rev-vdW-DF2 gives NH2N adsorbed on Ir(211) (remark: this method missed its lab check) a formation energy (against NH3(g) and H2(g)) of 0.46 eV.

r²SCAN+rVV10//rev-vdW-DF2 gives CHCHCHCCCHO on Ru(10-11) (remark: the same calculation in rev-vdW-DF2 missed its lab check) a formation energy (against CH4(g), H2O(g) and H2(g)) of 5.44 eV.

HSE06 (relaxed in HSE06) predicts that interstitial chlorine in amorphous indium gallium zinc oxide (In:Ga:Zn = 2:2:1) (at a site where it relaxes in charge state -1 to a chloride ion with one Cl–Ga bond of 2.48 Å and two Cl–In bonds of 2.61 and 2.95 Å, Fermi level at the CBM, relative to ½Cl2) (remark: a learned potential made the glass; not checked against measurements; one site in one model) has a formation energy (charge -1) of -0.36 eV.

r²SCAN+rVV10//rev-vdW-DF2 predicts that Ta(HN(CH3)2)(N(CH3)2)2N adsorbed on N-terminated ε-TaN(10-11) (remark: the same calculation in rev-vdW-DF2 missed its lab check) has a formation energy (against Ta(s), CH4(g), NH3(g) and H2(g)) of 0.70 eV.